| crystal | case | method | remark | surface distortion energy [eV] | ΔE_def of the adsorbate [eV] | interaction energy of the deformed adsorbate and surface [eV] | nonlocal dispersion contribution to the adsorption energy [eV] |
|---|---|---|---|---|---|---|---|
| AlMe3 adsorbed on α-cristobalite SiO2(101) with 4.9 OCH3 per nm² | molecular adsorbate, areal density 0.61 nm⁻² | r2SCAN+rVV10 | at best metastable, as a reacted form is lower in r2SCAN+rVV10 | 0.29 | 0.26 | -1.61 | -0.40 |